Computed values

| Crystal | Space group | System | Functional | Remark | Result |
|---|---|---|---|---|---|
| RhTaP | Pnma, No. 62 | r2SCAN structure, axes b < a < c | PBEsol | - | product ρλ of resistivity and mean free path (constant mean free path, along a) 16.4 ×10⁻¹⁶ Ω m²; product ρλ of resistivity and mean free path (constant mean free path, along b) 15.0 ×10⁻¹⁶ Ω m²; product ρλ of resistivity and mean free path (constant mean free path, along c) 14.9 ×10⁻¹⁶ Ω m²; product ρλ of resistivity and mean free path (constant mean free path, from the conductivity's mean over directions) 15.4 ×10⁻¹⁶ Ω m² |
| OsZr | Pm-3m, No. 221 | r2SCAN structure | PBEsol | - | product ρλ of resistivity and mean free path (constant mean free path) 17.8 ×10⁻¹⁶ Ω m² |
| YPt2Si | Pnma | r2SCAN structure, axes c < b < a | r²SCAN | - | product ρλ of resistivity and mean free path (constant mean free path, along a) 35.1 ×10⁻¹⁶ Ω m²; product ρλ of resistivity and mean free path (constant mean free path, along b) 20.3 ×10⁻¹⁶ Ω m²; product ρλ of resistivity and mean free path (constant mean free path, along c) 21.2 ×10⁻¹⁶ Ω m²; product ρλ of resistivity and mean free path (constant mean free path, from the conductivity's mean over directions) 24.0 ×10⁻¹⁶ Ω m² |
| BeAu2 | I4/mmm, No. 139 | - | PBEsol | not checked against measurements | product ρλ of resistivity and mean free path (constant mean free path, along a) 8.65 ×10⁻¹⁶ Ω m²; product ρλ of resistivity and mean free path (constant mean free path, along c) 8.63 ×10⁻¹⁶ Ω m²; product ρλ of resistivity and mean free path (constant mean free path, averaged over directions) 8.64 ×10⁻¹⁶ Ω m² |
| Pb3Na | Pm-3m, No. 221 | r2SCAN structure | HSE06 | - | product ρλ of resistivity and mean free path (constant mean free path) 10.1 ×10⁻¹⁶ Ω m² |
| LiBi | P4/mmm | - | RPBE | not checked against measurements | product ρλ of resistivity and mean free path (constant mean free path, along a) 8.96 ×10⁻¹⁶ Ω m²; product ρλ of resistivity and mean free path (constant mean free path, along c) 15.3 ×10⁻¹⁶ Ω m²; product ρλ of resistivity and mean free path (constant mean free path, averaged over directions) 10.4 ×10⁻¹⁶ Ω m² |
| AlHf2 | I4/mcm, No. 140 | r2SCAN structure | r2SCAN with spin–orbit coupling | - | product ρλ of resistivity and mean free path (constant mean free path, along a) 18.7 ×10⁻¹⁶ Ω m²; product ρλ of resistivity and mean free path (constant mean free path, along c) 9.07 ×10⁻¹⁶ Ω m²; product ρλ of resistivity and mean free path (constant mean free path, from the conductivity's mean over directions) 13.8 ×10⁻¹⁶ Ω m² |
| rocksalt YS | Fm-3m, No. 225 | - | PBEsol | not checked against measurements | product ρλ of resistivity and mean free path (constant mean free path) 9.72 ×10⁻¹⁶ Ω m² |
| IrCaSi3 | I4mm, No. 107 | r2SCAN structure | PBEsol | - | product ρλ of resistivity and mean free path (constant mean free path, along a) 17.2 ×10⁻¹⁶ Ω m²; product ρλ of resistivity and mean free path (constant mean free path, along c) 13.1 ×10⁻¹⁶ Ω m²; product ρλ of resistivity and mean free path (constant mean free path, from the conductivity's mean over directions) 15.6 ×10⁻¹⁶ Ω m² |
| Zr2Ni2In | P4/mbm | r2SCAN structure | LAK | - | product ρλ of resistivity and mean free path (constant mean free path, along a) 31.4 ×10⁻¹⁶ Ω m²; product ρλ of resistivity and mean free path (constant mean free path, along c) 7.77 ×10⁻¹⁶ Ω m²; product ρλ of resistivity and mean free path (constant mean free path, from the conductivity's mean over directions) 15.6 ×10⁻¹⁶ Ω m² |
| TlAuLi2 | F-43m, No. 216 | r2SCAN structure | LAK | the lattice has imaginary phonons at 295 K in one or more functionals | product ρλ of resistivity and mean free path (constant mean free path) 10.7 ×10⁻¹⁶ Ω m² |
| PdNiAs | P-62m, No. 189 | r2SCAN structure | HSE06 | - | product ρλ of resistivity and mean free path (constant mean free path, along a) 15.5 ×10⁻¹⁶ Ω m²; product ρλ of resistivity and mean free path (constant mean free path, along c) 12.3 ×10⁻¹⁶ Ω m²; product ρλ of resistivity and mean free path (constant mean free path, from the conductivity's mean over directions) 14.2 ×10⁻¹⁶ Ω m² |
| In3Pt2 | P-3m1, No. 164 | r2SCAN structure | r²SCAN | - | product ρλ of resistivity and mean free path (constant mean free path, along a) 15.7 ×10⁻¹⁶ Ω m²; product ρλ of resistivity and mean free path (constant mean free path, along c) 28.6 ×10⁻¹⁶ Ω m²; product ρλ of resistivity and mean free path (constant mean free path, from the conductivity's mean over directions) 18.5 ×10⁻¹⁶ Ω m² |
| cubic TaN | - | - | r²SCAN | not checked against measurements; the lattice has imaginary phonons at 295 K in one or more functionals | product ρλ of resistivity and mean free path (constant mean free path) 4.63 ×10⁻¹⁶ Ω m² |
| LiRhSn4 | I4/mcm | r2SCAN structure | r2SCAN with spin–orbit coupling | - | product ρλ of resistivity and mean free path (constant mean free path, along a) 58.4 ×10⁻¹⁶ Ω m²; product ρλ of resistivity and mean free path (constant mean free path, along c) 19.4 ×10⁻¹⁶ Ω m²; product ρλ of resistivity and mean free path (constant mean free path, from the conductivity's mean over directions) 35.0 ×10⁻¹⁶ Ω m² |
| CaAl2Ge2 | P-3m1 | r2SCAN structure | r2SCAN with spin–orbit coupling | its Fermi surface is small, so slight doping could change this greatly | product ρλ of resistivity and mean free path (constant mean free path, along a) 166 ×10⁻¹⁶ Ω m²; product ρλ of resistivity and mean free path (constant mean free path, along c) 406 ×10⁻¹⁶ Ω m²; product ρλ of resistivity and mean free path (constant mean free path, from the conductivity's mean over directions) 207 ×10⁻¹⁶ Ω m² |
| IrLi | P-6m2, No. 187 | r2SCAN structure | HSE06 | - | product ρλ of resistivity and mean free path (constant mean free path, along a) 5.43 ×10⁻¹⁶ Ω m²; product ρλ of resistivity and mean free path (constant mean free path, along c) 1220 ×10⁻¹⁶ Ω m²; product ρλ of resistivity and mean free path (constant mean free path, from the conductivity's mean over directions) 8.12 ×10⁻¹⁶ Ω m² |
| B2 RhTi | - | r2SCAN structure | PBEsol | the lattice has imaginary phonons at 295 K in one or more functionals | product ρλ of resistivity and mean free path (constant mean free path) 5.33 ×10⁻¹⁶ Ω m² |
| phi-In2Ag | - | - | RPBE | not checked against measurements | product ρλ of resistivity and mean free path (constant mean free path, along a) 9.97 ×10⁻¹⁶ Ω m²; product ρλ of resistivity and mean free path (constant mean free path, along c) 11.2 ×10⁻¹⁶ Ω m²; product ρλ of resistivity and mean free path (constant mean free path, averaged over directions) 10.3 ×10⁻¹⁶ Ω m² |
| HfLa3Sb5 | P63/mcm, No. 193 | r2SCAN structure | r²SCAN | without dispersion, so weakly bound layers or chains may lie too far apart | product ρλ of resistivity and mean free path (constant mean free path, along a) 77.4 ×10⁻¹⁶ Ω m²; product ρλ of resistivity and mean free path (constant mean free path, along c) 20.3 ×10⁻¹⁶ Ω m²; product ρλ of resistivity and mean free path (constant mean free path, from the conductivity's mean over directions) 39.9 ×10⁻¹⁶ Ω m² |
| SnIrHf | P-62m, No. 189 | r2SCAN structure | PBEsol | - | product ρλ of resistivity and mean free path (constant mean free path, along a) 290 ×10⁻¹⁶ Ω m²; product ρλ of resistivity and mean free path (constant mean free path, along c) 13.5 ×10⁻¹⁶ Ω m²; product ρλ of resistivity and mean free path (constant mean free path, from the conductivity's mean over directions) 36.9 ×10⁻¹⁶ Ω m² |
| BiBa2Sb2 | Immm, No. 71 | r2SCAN structure, axes a < b < c | LAK | without dispersion, so weakly bound layers or chains may lie too far apart | product ρλ of resistivity and mean free path (constant mean free path, along a) 36.2 ×10⁻¹⁶ Ω m²; product ρλ of resistivity and mean free path (constant mean free path, along b) 12.8 ×10⁻¹⁶ Ω m²; product ρλ of resistivity and mean free path (constant mean free path, along c) 249 ×10⁻¹⁶ Ω m²; product ρλ of resistivity and mean free path (constant mean free path, from the conductivity's mean over directions) 27.3 ×10⁻¹⁶ Ω m² |
| ZrRuAs | P-62m | r2SCAN structure | LAK | - | product ρλ of resistivity and mean free path (constant mean free path, along a) 32.8 ×10⁻¹⁶ Ω m²; product ρλ of resistivity and mean free path (constant mean free path, along c) 8.06 ×10⁻¹⁶ Ω m²; product ρλ of resistivity and mean free path (constant mean free path, from the conductivity's mean over directions) 16.2 ×10⁻¹⁶ Ω m² |
| Ni2SrGe | P63/mmc, No. 194 | r2SCAN structure | r²SCAN | - | product ρλ of resistivity and mean free path (constant mean free path, along a) 7.46 ×10⁻¹⁶ Ω m²; product ρλ of resistivity and mean free path (constant mean free path, along c) 94.3 ×10⁻¹⁶ Ω m²; product ρλ of resistivity and mean free path (constant mean free path, from the conductivity's mean over directions) 10.8 ×10⁻¹⁶ Ω m² |